Calculated properties

LaAuSTe (Pbcm), neutral Au-site vacancy (VAu), cell size N$_{atoms}$ = 32 by hybrid DFT (HSE06) → calculated largest energy gap near the Fermi level 1.191 eV, calculated energy separation between the highest filled and lowest empty states 0.000 eV
tetragonal intermetallic SrHfIr2Al (I-4m2, No. 119) by HISS → D(E) averaged from about 0.4 eV below to about 0.4 eV above E$_{F}$ 0.410 states/eV per atom
CaAu2GaAl (P4/nmm), (100) surface, 6.5 Å film by DFT (r2SCAN) (remark: doubtful) → D(E) averaged from about 0.2 eV below to about 0.2 eV above E$_{F}$ 0.417 states/eV per atom
NbPt$_{2}$ (Immm), (1 1 0) facet, 9.1-Å-thick slab by hybrid DFT (HSE06) → D(E) averaged from about 0.2 eV below to about 0.2 eV above E$_{F}$ 0.443 states/eV per atom
MnPt$_{3}$Al$_{2}$ (P4/mmm) by DFT (r2SCAN) → cell length a 2.846 Å, cell parameter along the c axis 10.73 Å
Ta$_{2}$V$_{3}$Sn (P6$_{3}$/mmc) by MACE-MPA-0 (machine-learned potential) → shear modulus (VRH average) 76.28 GPa, polycrystalline Young's modulus (Hill) 200.9 GPa, C$_{11}$ 279.6 GPa, C$_{12}$ 132.2 GPa, C$_{13}$ 131.1 GPa, C$_{33}$ 297.2 GPa
Sc$_{2}$V$_{2}$O$_{7}$ (C2/m) by DFT-PBEsol → calculated largest energy gap near the Fermi level 2.610 eV, calculated energy separation between the highest filled and lowest empty states 0.180 eV
Sc$_{5}$AsSe$_{5}$ (C2/m), (1 0 0) facet, 11.4-Å-thick slab by HSE12s (remark: doubtful: it includes the strain energy of another functional's geometry) → γ$_{surf}$ 1.34 J m-2
AsSe$_{2}$ (C2/m), 2D sheet, 5-layer slab by r2SCAN+rVV10 → E$_{vac}$ − E$_{CBM}$ 4.39 eV
Ag6SnBi (P4/mmm) by DFT (r2SCAN) → calculated VBM–CBM gap 0.00 eV
CaScSe$_{2}$ (P4/mmm), (1 1 0) facet, 11.2-Å-thick slab by optPBE-vdW → calculated VBM–CBM gap 0.00 eV
LaAu$_{4}$Ag$_{2}$ (I4/mmm) by hybrid DFT (HSE06) → bulk modulus K 99 GPa
IrSbP (P2$_{1}$/c), (0 0 1) facet, 5.8-Å-thick slab by PET-OMat-S (machine-learned potential) → γ$_{surf}$ 1.10 J m-2
Pt5S4Se3Te3 (P1), neutral Pt vacancy (next to 2 S, 2 Se and 2 Te), 30-atom cell, from the pure elements by r2SCAN+D3(BJ) (remark: doubtful: the cell, or its vacuum, may be too small for this result) → defect formation energy 2.21 eV
InSb2S4F, sheet by hybrid DFT (HSE06) → cell length a 3.837 Å, lattice parameter b 16.72 Å, geometric thickness (center to center of the outermost atoms) 4.963 Å
Sn2As2Te5 (P-3m1), I substituting for Te (next to 3 As), 1 in 20 by vdW-DF3-opt1 (remark: doubtful: it includes the strain energy of another functional's geometry) → substitution energy E$_{sub}$ -0.12 eV
lutetium pyrosilicate (P4$_{1}$2$_{1}$2), neutral O-site vacancy (VO) (site 3 of 4), 44-atom supercell, referenced to the pure elements by DFT-PBEsol → defect formation energy 5.69 eV
CoPt$_{2}$Ni$_{3}$ (P-3m1), (10-10) facet, 4.6-Å-thick slab by HSE12s → E$_{vac}$ − E$_{F}$ 4.75 eV
Sr$_{2}$Au$_{3}$Ga (Pmm2), neutral Au-on-Ga antisite (AuGa), cell size N$_{atoms}$ = 24 by HSE12 → D(E) averaged from about 0.4 eV below to about 0.4 eV above E$_{F}$ 0.410 states/eV per atom
LaCoNiAs$_{2}$ (I-4m2), (1 0 0) facet, 8.1-Å-thick slab by HISS (remark: doubtful: it includes the strain energy of another functional's geometry) → γ$_{surf}$ 0.99 J m-2
RuCuGa$_{2}$ (P4/mmm), (1 1 0) facet, 8.8-Å-thick slab by WC (remark: doubtful: it includes the strain energy of another functional's geometry) → γ$_{surf}$ 1.38 J m-2
KNaAl$_{2}$Si$_{2}$ (P4mm), Ge replacing Al (GeAl), 1 in every 16 substituted by hybrid DFT (HSE06) (remark: doubtful: the step to a band edge, which was taken from another method's bands, may not hold here) → calculated energy separation between the highest filled and lowest empty states 0.000 eV
Sb$_{2}$Se$_{2}$Te (Cm) by DFT (LDA) → calculated VBM–CBM gap 0.48 eV
Ca$_{4}$Ag$_{2}$InGa (R-3m), (11-20) facet, 7.8-Å-thick slab by hybrid DFT (HSE06) → D(E) averaged from about 0.2 eV below to about 0.2 eV above E$_{F}$ 0.578 states/eV per atom